Simulation summary

the HO–Si–NH–Si(O)(O)–OH surface dimer under +2% strain was studied in PBE, where its strain and steric energy equals -0.26 eV per dimer and its ionization energy E_I equals 4.25 eV.

N2O8TlY (P2/c) was studied in HSE06, where its calculated energy band gap equals 2.94 eV.

Within r2SCAN+rVV10, ScGeTe (I4/mmm) is found to have a magnetic moment of 0.00 μB/atom.

Within r2SCAN+rVV10, AsBrGaZn (P63/mmc) is found to have a calculated min. direct gap of 0.58 eV.

Sc3Si5/Si (doping 3 × 10²⁰ cm⁻³) was studied in our DFT code (LDA), where its interfacial separation energy equals 2.85 J/m^2, its penetration of E_F into the bands of the slab equals 0.021 eV, its log10 of the n-type specific contact resistance equals -9.41 Ω cm² and its log10 of the p-type contact resistance-area product equals -8.54 Ω cm².

WS2, doped with 10^20.56 cm⁻³ Nb, grown at 900 °C with anion share 1 and 10^−4 bar of hydrogen, annealed at 550 °C was studied in VASP (PBEsol) (remark: hydrogen from H2 or its compound with the anion, whichever gives it the lower chemical potential), where its dopant supersaturation equals -0.120 eV.

the Pt overlayer on Rh/Ru(0001) (−2% applied strain) was studied in VASP (RPBE), where its d-band centroid equals -2.40 eV, its E_exch with layer 2 (minimum) equals 0.39 eV, its deviation of OH above the scaling line equals 0.26 eV, its overpotential for O₂ reduction equals 0.489 V and its hydrogen overpotential equals 0.12 V.

Ca3H2La8N9 (R3m) was studied in r2SCAN+rVV10, where its ΔE_f equals -1.37 eV atom⁻¹.